Computed values

DFT-PBEsol predicts that rutile tin dioxide (No. 136) ((001) in-plane biaxial strain of -0.5%) has an incompressibility of 199 GPa. In the lab, unstrained SnO2 (cassiterite, P42/mnm) shows a bulk modulus of 200 GPa (isothermal).